Simulation summary

[ωB97X-D3(BJ)] gas-phase reaction RuCl2(CO)3 + CH3OH → Ru(CH3O)Cl(CO)3 + HCl: Ru-Cl distance (reacting bond in the first reactant) = 2.31 Å, Ru-Cl Mayer bond order (reacting bond in the first reactant) = 0.95, Hirshfeld charge on the Ru in the first reactant = 0.39 e, H-O distance (reacting bond in the second reactant) = 0.96 Å, H-O Mayer bond order (reacting bond in the second reactant) = 0.98
[ωB97X-D3(BJ)] gas-phase reaction Ru(NH2)Cl3 + NH3 → Ru(NH2)2Cl2 + HCl: Ru-Cl distance (reacting bond in the first reactant) = 2.23 Å, Ru-Cl Mayer bond order (reacting bond in the first reactant) = 1.04, Hirshfeld charge on the Ru in the first reactant = 0.54 e, H-N distance (reacting bond in the second reactant) = 1.01 Å, H-N Mayer bond order (reacting bond in the second reactant) = 1.00
[ωB97X-D3(BJ)] exchange reaction RuH2Cl2(g) + AlH3(g) → RuH3Cl(g) + AlH2Cl(g): Ru-Cl distance (reacting bond in the first reactant) = 2.19 Å, Ru-Cl Mayer bond order (reacting bond in the first reactant) = 1.07, Hirshfeld charge on the Ru in the first reactant = 0.44 e, Al-H distance (reacting bond in the second reactant) = 1.59 Å, Al-H Mayer bond order (reacting bond in the second reactant) = 0.95, Hirshfeld charge on the Al in the second reactant = 0.49 e